Computed values

r²SCAN+rVV10 predicts that trigonal RuLiCs$_{2}$I$_{6}$ in P$\bar{3}$m1 has a conduction-band effective mass of 7.50 m₀.
r²SCAN+rVV10 gives triclinic AlCa$_{3}$P$_{3}$ in P$\bar{1}$ a conduction-band effective mass of 0.90 m₀.
r²SCAN+rVV10 gives orthorhombic LiHF in Fmmm a conduction-band effective mass of 0.91 m₀.
r²SCAN+U predicts that monoclinic MoHfCa$_{2}$O$_{6}$ in P2$_{1}$/c has a conduction-band effective mass of 7.70 m₀.
r²SCAN+rVV10 predicts that monoclinic MgAgCl$_{4}$ in P2$_{1}$/c has a conduction-band effective mass of 10.00 m₀.
r²SCAN+rVV10 predicts that rhombohedral PaSc$_{3}$Cs$_{3}$Se$_{8}$ in R$\bar{3}$m has a conduction-band effective mass of 0.71 m₀.
r2SCAN predicts that cooperite (PtS) has a conduction-band effective mass of 0.98 m₀.
r²SCAN+U gives cubic SnNiRb$_{2}$F$_{6}$ in Fm$\bar{3}$m a conduction-band effective mass of 4.10 m₀.